When GeHfOs₄Zn₂ [P4/mmm] is calculated with PBEsol+SOC, the density of states within about 0.2 eV of the Fermi energy is 0.828 states/eV per atom.
We ran DD-RSH-CAM on C₄H₆Cl₁₀Si₄ [P-1] and found that its computed E_gap is 8.51 eV.
We ran EAM (force field) on MoTi₂Zr [P4/mmm] (remark: doubtful: it relaxed to a cell whose proportions differ from the given one's by over 8%) and found that its compression modulus is 146 GPa.
We ran DFT (PBEsol) on LaTaN2O [Fmmm] (-3% uniaxial strain along [100]) and found that its orientationally averaged effective hole mass (harmonic average) is 0.295 m0, its ΔE vs. the undeformed cell is 13.81 meV atom⁻¹ and its applied uniaxial stress (σ > 0 for tension) is -11.47 GPa.
When HfK₂O₆Ru [Fm-3m] is calculated with MACE-MPA-0 (machine-learned potential), the compression modulus is 151 GPa.
When C10H14O4Pt [P-1] is calculated with HSE06+D3, the computed minimum vertical band gap is 3.762 eV and the orientationally averaged effective hole mass (harmonic average) is 2.244 m0.
We ran DFT-LDA on Cr₅Se₄ [I4/m] (remark: doubtful: it includes the strain energy of another functional's geometry) and found that its formation energy per atom is -0.23 eV atom⁻¹.
When thiophosphoryl fluoride (PSF₃) [Pmn2₁] (pressure: 8 GPa) is calculated with HSE06+D3, the electron effective mass m* is 0.63 m0.
We ran r2SCANh on Ge₃O₁₂SiZn₄ [Cm] and found that its computed E_gap is 4.32 eV.
When AlB₃N₄ [Cm] is calculated with HLE17, the electron effective mass m* is 0.85 m0.
When Pb₃Se₄Zn [P-43m] is calculated with GFN1-xTB (tight binding), the lowest optical phonon frequency at Γ (imaginary shown as negative) is -40.69 1/cm.
When Cd3Dy [I4/mmm] (+2.4% uniaxial strain along [110], other dimensions held) is calculated with DFT (PBEsol), the density of states within about 0.4 eV of the Fermi energy is 1.417 states/eV per atom, the ΔE vs. the undeformed cell is -14.20 meV atom⁻¹ and the applied uniaxial stress (σ > 0 for tension) is 1.525 GPa.
When AsCoIrLaP [C222] is calculated with PET-OMat-S (machine-learned potential), the formation energy per atom is -0.83 eV atom⁻¹.
When HgI₂Mn [C2/m] is calculated with PBEsol+DMFT, the computed E_gap is 2.83 eV.
We ran DFT-LDA on niobium monosulfide (NbS) [Fm-3m] and found that its compression modulus is 194 GPa.
We ran MEAM (force field) on CoPd [R-3m] (at 6 GPa) and found that its average volume per atom is 12.9 Å³ per atom.
When Ti3MnFe2 [P4/mmm] is calculated with DFT (PBEsol), the spin polarisation near the Fermi level is -31.53 %, the polycrystalline shear modulus in the Voigt-Reuss-Hill approximation is 90.93 GPa, the VRH Young's modulus is 237.6 GPa, the C11 is 378.2 GPa, the C12 is 123.2 GPa and the C13 is 111.7 GPa.
When Al₂GeP₄Sn [Fmm2] is calculated with WC (remark: doubtful: it includes the strain energy of another functional's geometry), the formation energy per atom is -0.19 eV atom⁻¹.
When IrV₇ [Im-3m] is calculated with DFT (PBEsol), the Hill-averaged Poisson ratio is 0.387, the longitudinal wave velocity of the polycrystalline aggregate is 5.881 km s⁻¹, the polycrystalline shear wave velocity is 2.523 km s⁻¹ and the θD from the mean sound velocity is 361.4 K.
When Co₃Fe₃Pt₂ [Fmmm] is calculated with EAM (force field), the average volume per atom is 11.9 Å³ per atom.
When AgCu8 [I4/mmm] is calculated with EAM (force field), the C44 is 58.74 GPa, the Hill-averaged Poisson ratio is 0.375, the longitudinal wave velocity of the polycrystalline aggregate is 4.199 km s⁻¹, the polycrystalline shear wave velocity is 1.877 km s⁻¹ and the θD from the mean sound velocity is 270.9 K.
We ran r2SCAN meta-GGA on Mn₂Mo₃Ni₃Pt₂ [P4/mmm] (under biaxial strain of -2% in the (110) plane) (remark: doubtful) and found that its average volume per atom is 13.4 Å³ per atom.
We ran MACE-MPA-0 (machine-learned potential) on Cl₆In₂KLa [R3] (remark: without LO-TO splitting) and found that its ω_max(Γ) is 229 1/cm.
When HfO₁₀V₂W [P4] (pressure: 10 GPa) is calculated with r2SCAN meta-GGA, the energy at which optical absorption first reaches 10 per micrometre is 3.430 eV, the real part of the complex refractive index at 589 nm is 2.722, the k at 589 nm is 0.068 and the real part of the complex refractive index at 193 nm is 1.954.
When MgZnZr [P4/nmm] is calculated with r2SCAN meta-GGA, the C44 is 64.13 GPa.
We ran r2SCAN meta-GGA on MnNi3Ga2 [P-3m1] (spins up-up-down) and found that its computed E_gap is 0.00 eV.
We ran r2SCAN meta-GGA on Pb2AlBiO6 [I4/m] and found that its orientationally averaged effective hole mass (harmonic average) is 0.840 m0.
We ran MACE-MPA-0 (machine-learned potential) on CdRb₄Sn₂Zn [C2/m] and found that its compression modulus is 11 GPa.
When GaN₈ScY₆ [P2/m] is calculated with r2SCAN meta-GGA, the average volume per atom is 13.6 Å³ per atom.
Experimentally, BeO (P63mc) has a shear modulus of 145 GPa (ceramic, sample density 2.84 g/cm3, not fully dense) and a Young's modulus of 386 GPa (298 K). We ran DFT (PBEsol) on B1 beryllium oxide and found that its orientationally averaged effective hole mass (harmonic average) is 0.960 m0, its polycrystalline shear modulus in the Voigt-Reuss-Hill approximation is 165.5 GPa, its VRH Young's modulus is 407.8 GPa, its C11 is 338.5 GPa and its C12 is 211.4 GPa.
We ran r2SCAN meta-GGA on NbO₆ScSr₂ [I4/m] and found that its average volume per atom is 13.2 Å³ per atom.
When Ca2Nb2SnGe [Cmcm] (+1% uniaxial strain along [010], other dimensions held) is calculated with r2SCAN meta-GGA, the avg. NN distance rNN is 2.904 angstrom, the minimum first-shell distance around Sn is 2.933 angstrom and the maximum distance from Sn to its first-shell neighbors is 3.414 angstrom.